Calculated properties

GaAl3P4 (space group P-43m), Mn on Al's site, an ordered alloy | r²SCAN | distance from the Mn atom to its nearest neighbour, P (charge +1) 2.33 Å | displacement of the Mn atom from the lattice site (charge +1) 0.04 Å | distance from the Mn atom to its nearest neighbour, P (charge 0) 2.37 Å | displacement of the Mn atom from the lattice site (charge 0) 0.01 Å | distance from the Mn atom to its nearest neighbour, P (charge -1) 2.42 Å | displacement of the Mn atom from the lattice site (charge -1) 0.01 Å